compound	space group	case	method	average outward breathing displacement of the defect's nearest neighbours [Å]	maximum host-atom displacement [Å]
W₂SSe₃	P3m1	neutral antisite tungsten on the selenium sublattice (W_Se) (site 3 of 3), 24-atom simulation cell	rev-vdW-DF2	-0.088	0.088
Ta₂O₅ (ditantalum pentoxide)	Cmmm	neutral oxygen vacancy defect (Vac_O) (site 1 of 3), (001)-oriented, in-plane biaxial strain of -1%, supercell size 28 atoms	DFT-PBEsol	0.060	0.253
GeSi4	Imma	neutral Si-on-Ge antisite, 30-atom cell	DFT-r2SCAN	-0.034	0.034
MgCdS₂	P3m1	neutral cadmium vacancy defect (Vac_Cd), 36-atom simulation cell	DFT-PBE	-0.012	0.129
TiSi2C3	I-4m2	neutral C-on-Si antisite, 54-atom cell	DFT-PBE	-0.236	0.279
NiCoSi₂	Pmm2	neutral nickel vacancy defect (Vac_Ni), 32-atom simulation cell	DFT-PBEsol	-0.039	0.051
MgZn2O3	P63mc	neutral Zn vacancy (site 1 of 2), 36-atom cell	DFT-PBE	0.284	0.391
Ge₃Si₃N₈	Imm2	neutral nitrogen vacancy defect (Vac_N) (site 3 of 4), 28-atom simulation cell	DFT-PBE	0.008	0.149
Ru₄NbTaTi₂	P4/mmm	neutral antisite ruthenium on the titanium sublattice (Ru_Ti) (site 2 of 2), 32-atom simulation cell	DFT-PBEsol	0.110	0.160
Ir₂RuTiO₈	Pmmm	neutral antisite ruthenium on the iridium sublattice (Ru_Ir) (site 1 of 2), 24-atom simulation cell	DFT-PBE	-0.008	0.009
NbTaHfC₃	P3m1	neutral carbon vacancy defect (Vac_C) (next to 3 Hf and 3 Ta), 24-atom simulation cell	DFT-r2SCAN	0.060	0.077
AlGaLi₂O₄	C2/m	neutral aluminum vacancy defect (Vac_Al), 32-atom simulation cell	DFT-PBEsol	0.161	0.190
Hf₂CN	P3̄m1	neutral hafnium vacancy defect (Vac_Hf), 36-atom simulation cell	DFT-r2SCAN	0.127	0.154
TiSi₅C₆	P3m1	neutral silicon vacancy defect (Vac_Si) (site 2 of 5), 48-atom simulation cell	DFT-PBEsol	0.319	0.376
AlIn₂P₃	P3m1	neutral phosphorus vacancy defect (Vac_P) (next to 3 Al and 1 In), 24-atom simulation cell	DFT-PBE	-0.088	0.744
GaAlN2	Cm	neutral N vacancy (site 3 of 6), 24-atom cell	DFT-PBEsol	-0.034	0.113
LuTe₂	P4/nmm	neutral lutetium vacancy defect (Vac_Lu), 24-atom simulation cell	DFT-PBEsol	0.013	0.104
NbMoS₄	P6̄m2	neutral molybdenum vacancy defect (Vac_Mo), (0001)-oriented, in-plane biaxial strain of -1.2%, supercell size 24 atoms	PBE+D3(BJ)	0.024	0.048
CsCl-type SiRu	Pm3̄m	neutral ruthenium vacancy defect (Vac_Ru), 32-atom simulation cell	DFT-PBEsol	-0.113	0.113
Rb3KH2F2	I4/mmm	neutral F vacancy, 32-atom cell	DFT-r2SCAN	0.130	0.204
NbCo2SbS2	Pmn21	neutral Sb vacancy, 24-atom cell	DFT-PBEsol	0.207	0.564
InGa4AlSb6	P3m1	neutral Sb vacancy (site 1 of 6), 36-atom cell	DFT-r2SCAN	-0.067	0.833
wurtzite ZnO	P63mc	neutral Zn vacancy, 36-atom cell	DFT-PBEsol	0.198	0.279
In₆LaLi	P4/mmm	neutral indium vacancy defect (Vac_In) (next to 8 In and 4 La), 32-atom simulation cell	DFT-PBEsol	-0.028	0.059
Al₆PAs₃Sb₂	Pmm2	neutral arsenic vacancy defect (Vac_As) (site 2 of 3), 24-atom simulation cell	DFT (LDA)	-0.120	1.048
B1 zirconium(IV) carbide	-	neutral zirconium vacancy defect (Vac_Zr), 54-atom simulation cell	DFT-r2SCAN	0.117	0.117
rock-salt cadmium monosulfide	Fm3̄m	neutral antisite cadmium on the sulfur sublattice (Cd_S), 32-atom simulation cell	DFT-PBEsol	0.153	0.153
chalcopyrite LiInSe2	I-42d	neutral In vacancy, 32-atom cell	DFT-PBEsol	-0.263	4.085
kyawthuite (bismuth antimonate)	-	neutral oxygen vacancy defect (Vac_O) (3-fold site), 36-atom simulation cell	DFT-r2SCAN	0.108	0.440
MoWSTe₃	P3m1	neutral tellurium vacancy defect (Vac_Te) (site 2 of 3), 24-atom simulation cell	rev-vdW-DF2	-0.094	0.120
Mn₃MgLi₂O₈	R3̄m	neutral oxygen vacancy defect (Vac_O) (next to 1 Li and 3 Mn), 28-atom simulation cell	DFT-PBEsol	0.287	1.046
antiferrodistortive strontium titanium trioxide	-	neutral oxygen vacancy defect (Vac_O) (4-fold site), 40-atom simulation cell	DFT-PBEsol	0.092	0.228